compound; space group; system; theory; remark; result
tetragonal Mo4Rh5Zn; P4/mmm, No. 123; -; DFT (PBEsol); -; average DOS within approximately ±0.2 eV of the Fermi level 0.552 states/eV per atom
rhombohedral LaAg2Zn (11-20); R-3m, No. 166; d_slab = 4.6 Å; HSE12+SOC; -; average DOS within approximately ±0.2 eV of the Fermi level 0.685 states/eV per atom
FeCoSi; -; (010) slab, ~7 Å thick; r2SCAN meta-GGA; doubtful; "average DOS within approximately ±0.2 eV of the Fermi level 0.438 states/eV per atom; spin polarization near the Fermi level -31.12 %; maximum spin magnetic moment on a single atom 2.857 Bohr magnetons"
orthorhombic NiCu5Al6 (010); Cmmm, No. 65; d_slab = 12.3 Å; v2-sregTM; -; average DOS within approximately ±0.2 eV of the Fermi level 0.229 states/eV per atom
Sr2GeAsSb; P-1; -; DFT (PBEsol); doubtful: it relaxed to a cell whose proportions differ from the given one's by over 8%; "average DOS within approximately ±0.2 eV of the Fermi level 0.158 states/eV per atom; shear modulus (VRH average) 6.84 GPa; E_Hill 19.00 GPa; Poisson's ratio (Voigt–Reuss–Hill average) 0.390; longitudinal sound velocity v_l (polycrystalline) 2.804 km/s; isotropic aggregate V_S 1.193 km/s"
BaCaZn; P4/mmm; (110) surface, 8.2 Å film; HSE06 hybrid DFT; doubtful; average DOS within approximately ±0.2 eV of the Fermi level 0.895 states/eV per atom
trigonal AuCu5Sn6 (11-20); P-31m, No. 162; d_slab = 7.2 Å; HISS; -; average DOS within approximately ±0.2 eV of the Fermi level 0.408 states/eV per atom
Y3Au2Zn; P4/mmm; (110) surface, 10.1 Å film; HSEsol; -; average DOS within approximately ±0.2 eV of the Fermi level 0.625 states/eV per atom
LaRhIn; P-62m; -; DFT (PBEsol); -; average DOS within approximately ±0.2 eV of the Fermi level 0.750 states/eV per atom
monoclinic Pd2Au2Cu (110); C2/m, No. 12; d_slab = 10.6 Å; r2SCAN meta-GGA; -; average DOS within approximately ±0.2 eV of the Fermi level 0.487 states/eV per atom
hexagonal TiCu3 (10-10); P6_3/mmc, No. 194; d_slab = 9.2 Å; r2SCAN meta-GGA; -; average DOS within approximately ±0.2 eV of the Fermi level 0.633 states/eV per atom
monoclinic BaPd2SnSb (010); P2_1/m, No. 11; d_slab = 9.3 Å; DFT (PBEsol); doubtful; average DOS within approximately ±0.2 eV of the Fermi level 0.677 states/eV per atom
monoclinic Y6BiSe5 (010); C2/m, No. 12; d_slab = 12.3 Å; HISS; -; average DOS within approximately ±0.2 eV of the Fermi level 0.347 states/eV per atom
Ga2PAs; -; (0001) slab, thickness ≈ 13 Å, Al substituted for the outermost Ga; DFT-LDA; -; average DOS within approximately ±0.2 eV of the Fermi level 0.602 states/eV per atom
orthorhombic PdGa3 (100); Cmcm, No. 63; d_slab = 6.8 Å; DFT (PBEsol); doubtful; average DOS within approximately ±0.2 eV of the Fermi level 0.296 states/eV per atom
orthorhombic Cr2B (010); -; d_slab = 5.5 Å; DFT (PBEsol); -; average DOS within approximately ±0.2 eV of the Fermi level 0.984 states/eV per atom
Zr4NiGe; I422; (100) surface, 13.0 Å film; DFT-LDA; -; average DOS within approximately ±0.2 eV of the Fermi level 1.243 states/eV per atom
tetragonal Zr2AuAg (110); P4mm, No. 99; d_slab = 9.8 Å; r²SCAN+SOC; -; average DOS within approximately ±0.2 eV of the Fermi level 0.682 states/eV per atom
tetragonal YZr2N3 (001); I4/mmm, No. 139; d_slab = 7.0 Å; DFT-LDA; -; average DOS within approximately ±0.2 eV of the Fermi level 0.231 states/eV per atom
tetragonal Fe8Zn (100); I4/mmm, No. 139; d_slab = 8.4 Å; HSE06 hybrid DFT; -; "average DOS within approximately ±0.2 eV of the Fermi level 0.346 states/eV per atom; spin polarization near the Fermi level -22.22 %; maximum spin magnetic moment on a single atom 3.286 Bohr magnetons"
tetragonal Ag4CuIn (110); P4/mmm, No. 123; d_slab = 4.2 Å; optPBE-vdW; doubtful; average DOS within approximately ±0.2 eV of the Fermi level 0.393 states/eV per atom
Sr2AlO4; I4/mmm; (100) surface, 9.4 Å film; DFT (PBEsol); -; average DOS within approximately ±0.2 eV of the Fermi level 0.950 states/eV per atom
tetragonal CaCoNiGe2; I-4m2, No. 119; -; HSE06 hybrid DFT; -; "average DOS within approximately ±0.2 eV of the Fermi level 0.387 states/eV per atom; spin polarization near the Fermi level -1.74 %; maximum spin magnetic moment on a single atom 1.699 Bohr magnetons"
hexagonal YCuP (11-20); P-6m2, No. 187; d_slab = 7.8 Å; r2SCAN meta-GGA; -; average DOS within approximately ±0.2 eV of the Fermi level 0.673 states/eV per atom
tetragonal WMo (100); P4/nmm, No. 129; d_slab = 8.9 Å; HSE12s; doubtful; average DOS within approximately ±0.2 eV of the Fermi level 0.677 states/eV per atom
V5S4; I4/m; (101) surface, 5.9 Å film; HISS; -; average DOS within approximately ±0.2 eV of the Fermi level 0.271 states/eV per atom
monoclinic TaSn3S6Se2; Pm, No. 6; two-dimensional crystal, 1L; optB86b-vdW; -; average DOS within approximately ±0.2 eV of the Fermi level 0.149 states/eV per atom
Pd2Te; -; (001) slab, thickness ≈ 12 Å, Ag substituted for the outermost Pd; r2SCAN meta-GGA; -; average DOS within approximately ±0.2 eV of the Fermi level 0.510 states/eV per atom
Ta2Ni3Zn; P63/mmc; (10-10) surface, 12.6 Å film; HSEsol; -; average DOS within approximately ±0.2 eV of the Fermi level 0.652 states/eV per atom
ZrPd2In; -; (110) slab, thickness ≈ 7 Å, Pb substituted for the outermost In; TASK; doubtful; average DOS within approximately ±0.2 eV of the Fermi level 0.461 states/eV per atom
orthorhombic Sc2Cu2Sn; Cmmm, No. 65; -; DFT-LDA; -; average DOS within approximately ±0.2 eV of the Fermi level 0.796 states/eV per atom
cubic Pt3O4 (111); Pm-3n, No. 223; d_slab = 8.1 Å; SOGGA; -; average DOS within approximately ±0.2 eV of the Fermi level 0.848 states/eV per atom